Simulation summary

formula; space group; functional; remark; formation energy [eV/atom]; expt.
In2Ag3Bi2; C2/m; GGA-PBE; -; 0.08; -
AlB4N3Sb2; Cm; GGA-PBE; doubtful: it includes the strain energy of another functional's geometry; -0.33; -
ordered Ga0.5Al0.5As0.5Sb0.5; P3m1, no. 156; GGA-PBE; -; -0.22; -
Mg2O4Si; P-3m1, no. 164; MACE-MPA-0 (machine-learned potential); -; -2.90; Mg2O4Si (Pnma): formation enthalpy -2174 kJ/mol (298 K)